{"compound": "La₂Be₃H₁₂", "space_group": "Im3̄m, cubic", "method": "r2SCANh", "density [g/cm³]": 3.02}
{"compound": "pyrophyllite (AlSi₂O₅(OH))", "space_group": "P1̄, triclinic", "method": "r2SCAN+rVV10", "density [g/cm³]": 2.88, "energy above the convex hull of competing phases [meV per atom]": 4, "cohesive energy Ec [eV per atom]": 6.13, "measured": "density 2.8 g/cm³ (pyrophyllite)"}
{"compound": "CsB2F7", "space_group": "Imm2", "method": "GGA-PBE", "density [g/cm³]": 2.31, "energy above the convex hull of competing phases [meV per atom]": 14, "cohesive energy Ec [eV per atom]": 5.07}
{"compound": "KNpO₂(PO₄)", "space_group": "P4/nmm, tetragonal", "method": "GGA-PBE", "density [g/cm³]": 3.92, "energy above the convex hull of competing phases [meV per atom]": -89, "cohesive energy Ec [eV per atom]": 5.69}
{"compound": "(AsBr₃)₂(As₄O₄S₂)", "space_group": "C2, monoclinic", "method": "r2SCAN+D4", "density [g/cm³]": 3.34}
{"compound": "FeCrVO₇", "space_group": "R3, rhombohedral", "method": "r2SCAN+U", "density [g/cm³]": 2.76, "energy above the convex hull of competing phases [meV per atom]": -3}
{"compound": "Nowotny–Juza lithium zinc arsenide", "method": "GGA-PBE", "density [g/cm³]": 4.61, "energy above the convex hull of competing phases [meV per atom]": -111, "cohesive energy Ec [eV per atom]": 2.42, "measured": "density 4.58 g/cm³ (zincblende)"}
{"compound": "tin difluoride", "space_group": "Fm3̄m, cubic", "method": "GGA-PBE", "density [g/cm³]": 5.07, "energy above the convex hull of competing phases [meV per atom]": 77, "cohesive energy Ec [eV per atom]": 4.02, "measured": "SnF2 (C2/c): cohesive energy 3.81 eV per atom (heats of formation); SnF2 (monoclinic, C2/c): density 4.875 g/cm³ (single crystal, 293 K, X-ray)"}
{"compound": "LiFeSi₂O₆", "space_group": "P2₁, monoclinic", "method": "r2SCAN+U", "density [g/cm³]": 1.95, "energy above the convex hull of competing phases [meV per atom]": 127}
{"compound": "K₂Cr₃F₉", "space_group": "P1, triclinic", "method": "r2SCAN+U", "density [g/cm³]": 3.35}
{"compound": "NaAg₂AlF₆", "space_group": "R3̄, rhombohedral", "method": "r²SCAN", "density [g/cm³]": 5.10, "energy above the convex hull of competing phases [meV per atom]": -8, "cohesive energy Ec [eV per atom]": 4.22}
{"compound": "KMoCl₄", "space_group": "R3, rhombohedral", "method": "r²SCAN", "density [g/cm³]": 2.67, "energy above the convex hull of competing phases [meV per atom]": 11, "cohesive energy Ec [eV per atom]": 3.52}
{"compound": "RbSnBi", "space_group": "Pnma, orthorhombic", "method": "GGA-PBE", "density [g/cm³]": 5.27, "energy above the convex hull of competing phases [meV per atom]": -6, "cohesive energy Ec [eV per atom]": 2.41, "density of states at the Fermi energy [per eV per atom]": 0.06}
{"compound": "K4LiMnFe4O10", "space_group": "I-42d", "method": "r2SCAN+U", "density [g/cm³]": 3.44, "energy above the convex hull of competing phases [meV per atom]": 75}
{"compound": "MnFeRhP", "space_group": "I4̄, tetragonal", "method": "r²SCAN", "density [g/cm³]": 7.88, "energy above the convex hull of competing phases [meV per atom]": 126, "cohesive energy Ec [eV per atom]": 4.62, "density of states at the Fermi energy [per eV per atom]": 0.51}
{"compound": "SrCrO2", "space_group": "Cmcm", "method": "r²SCAN", "density [g/cm³]": 4.89, "cohesive energy Ec [eV per atom]": 5.23}
{"compound": "CoNiGe", "space_group": "P6₃/mmc, hexagonal", "method": "r²SCAN", "density [g/cm³]": 9.15, "energy above the convex hull of competing phases [meV per atom]": 108, "cohesive energy Ec [eV per atom]": 4.49, "density of states at the Fermi energy [per eV per atom]": 0.60}
{"compound": "β-dicobalt silicate", "method": "r2SCAN+U", "density [g/cm³]": 5.03, "energy above the convex hull of competing phases [meV per atom]": 23, "measured": "density 5.05 g/cm³ (beta (modified spinel))"}
{"compound": "YSc₂UO₆", "space_group": "Pmc2₁, orthorhombic", "method": "r²SCAN", "density [g/cm³]": 6.75, "energy above the convex hull of competing phases [meV per atom]": 42, "cohesive energy Ec [eV per atom]": 7.15}
{"compound": "V2SiO5", "space_group": "Fddd", "method": "r2SCAN+U", "density [g/cm³]": 3.88}
{"compound": "Nb₂MoO₈", "space_group": "Cm, monoclinic", "system": "no spin", "method": "r²SCAN", "density [g/cm³]": 4.41, "cohesive energy Ec [eV per atom]": 6.32}
{"compound": "Ba₃CoFe₂O₉", "space_group": "R3̄m, rhombohedral", "method": "r²SCAN", "density [g/cm³]": 6.30, "cohesive energy Ec [eV per atom]": 5.23, "density of states at the Fermi energy [per eV per atom]": 0.21}
{"compound": "RbDyO₂", "space_group": "R3̄m, rhombohedral", "method": "GGA-PBE", "density [g/cm³]": 6.64, "energy above the convex hull of competing phases [meV per atom]": -79}
{"compound": "BaSr₂Sb₂", "space_group": "P3̄m1, trigonal", "method": "r²SCAN", "density [g/cm³]": 4.30, "energy above the convex hull of competing phases [meV per atom]": -3, "cohesive energy Ec [eV per atom]": 3.42}
{"compound": "AgSn2SbSe4", "space_group": "C2/m", "method": "HSEsol", "density [g/cm³]": 6.59, "energy above the convex hull of competing phases [meV per atom]": 41}
{"compound": "BaCoSi₂O₆", "space_group": "C2/c, monoclinic", "method": "r2SCAN+U", "density [g/cm³]": 4.67, "energy above the convex hull of competing phases [meV per atom]": 37}
{"compound": "YNb₂Os₃", "space_group": "P4/mmm, tetragonal", "method": "r²SCAN", "density [g/cm³]": 13.36, "energy above the convex hull of competing phases [meV per atom]": 53, "cohesive energy Ec [eV per atom]": 7.15, "density of states at the Fermi energy [per eV per atom]": 0.31}
{"compound": "O'3-sodium nickel dioxide", "space_group": "C2/m, monoclinic", "method": "r2SCAN+rVV10", "density [g/cm³]": 4.89, "cohesive energy Ec [eV per atom]": 4.38, "measured": "density 4.72 g/cm³ (monoclinic low-temperature form)"}
{"compound": "RbMn3CrO8", "space_group": "Cm", "method": "r2SCAN+rVV10", "density [g/cm³]": 5.17, "energy above the convex hull of competing phases [meV per atom]": -22, "cohesive energy Ec [eV per atom]": 5.12}
{"compound": "HfOsSi", "space_group": "P6̄2m, hexagonal", "method": "r²SCAN", "density [g/cm³]": 14.08, "cohesive energy Ec [eV per atom]": 7.27, "density of states at the Fermi energy [per eV per atom]": 0.40}
{"compound": "Ta₃MnFe₂", "space_group": "P4/mmm, tetragonal", "method": "r²SCAN", "density [g/cm³]": 13.76, "energy above the convex hull of competing phases [meV per atom]": 33, "cohesive energy Ec [eV per atom]": 6.14, "density of states at the Fermi energy [per eV per atom]": 0.47}
{"compound": "LiNiPtGe", "space_group": "Pmmm, orthorhombic", "method": "r²SCAN", "density [g/cm³]": 11.02, "cohesive energy Ec [eV per atom]": 4.41, "density of states at the Fermi energy [per eV per atom]": 0.25}